Simulation summary

formula	symmetry	system	method	remark	result
(101̄0) Y₃RhAl₃Sn₂ surface	P6̄2m	slab thickness = 6.2 Å	r²SCAN	-	density of states within about 0.2 eV of the Fermi energy 0.673 states/eV per atom
Sc₃Si₅	P1	neutral H interstitial, 32-atom cell, Si-rich growth conditions	r²SCAN	-	ΔEf 0.32 eV
(101̄0) PbAl₂ZrO₆ surface	P3̄m1	slab thickness = 11.9 Å	HSEsol	-	computed Eg^dir 3.065 eV
Ti₂Sn	P6₃/mmc	substitutional Y impurity at the Sn site, 1 out of 12	optB86b-vdW	doubtful: it includes the strain energy of another functional's geometry	energy of substitution 2.69 eV
(101̄0) Ru₄Pt surface	P6₃/mmc	slab thickness = 7.0 Å	HSE06	-	work function φ 4.98 eV
SnSi₁₅	P3m1	-	r²SCAN	-	lattice parameter a 3.878 Å; c 25.73 Å
Ta₃Si₅C₈	Pm	substitutional B impurity at the Si site (site 3 of 5), 1 out of 10	HSE06	doubtful: the cell isn't fully relaxed	energy of substitution 1.38 eV
Nb2CoSi2	C2/m	(001) surface, 15.9 Å film	r2SCAN+rVV10	-	density of states within about 0.2 eV of the Fermi energy 0.551 states/eV per atom
InAu7Ge2	I4/mmm	(100) surface, 8.7 Å film	PBEsol	doubtful: the cells may differ in a second way, such as a distortion that only some of them made, so their differences needn't come from the stated change	work function φ 4.58 eV
Sc₂BiO₂	I4/mmm	substitutional As impurity at the Bi site, 1 out of 5	HSE06	-	density of states within about 0.4 eV of the Fermi energy 0.111 states/eV per atom
Mg₂ScTi₃S₈	R3̄m	-	r²SCAN	-	density of states within about 0.4 eV of the Fermi energy 0.657 states/eV per atom
(100) SrMgAgSn₂ surface	I4̄m2	slab thickness = 9.2 Å	HSE06	doubtful: it includes the strain energy of another functional's geometry	E_surf 0.80 J m-2